First-principles data

At the rVV10 level, orthorhombic C$_{13}$H$_{16}$Ru (space group P2$_{1}$2$_{1}$2$_{1}$) (P = 4 GPa) shows a CBM effective mass of 3.60 m_0.
At the DFT-PBEsol level, UCoGe (space group P63/mmc) shows a lattice parameter a of 4.333 Å, a lattice constant c of 5.795 Å, a crystal density of 13.03 g/cm^3 and a mean distance to the closest neighbouring atom of 2.632 Å.
According to r²SCAN+D3(BJ), ScInSe3 (space group R3m) (on the lattice of YInSe3) has a G$_{Hill}$ of 15.49 GPa, a VRH-averaged elastic modulus E of 37.13 GPa, a C$_{11}$ of 69.89 GPa, a C$_{12}$ of 18.40 GPa and a C$_{13}$ of 5.12 GPa.
At the DFT-HSE06 level, tetragonal SnCl$_{2}$F (space group I4/mmm) (P = 4 GPa) shows a calculated E$_{g}$^dir of 2.770 eV.
According to DFT-HSE06, ScAgHfSe4 (space group Imma) has a calculated band gap E$_{g}$ of 1.12 eV.
At the DFT-HSE06 level, rhombohedral V$_{2}$Mn$_{3}$CoSn$_{2}$ (space group R3m) shows a cell volume per atom of 13.0 A^3/atom.
According to rVV10, triclinic C$_{10}$H$_{10}$Cl$_{2}$HgN$_{6}$O$_{2}$ (space group P$\bar{1}$) (P = 0.5 GPa) has a calculated E$_{g}$^dir of 2.162 eV.
At the Tersoff (force field) level, tetragonal BeO (space group P4$_{2}$/mnm) (-1% equibiaxial strain in (001)) (remark: without LO-TO splitting) shows a highest Γ-point phonon frequency of 2059 cm-1. In the lab, unstrained BeO (bromellite, P63mc) shows a highest zone-centre phonon of 1097 cm⁻¹ (Raman).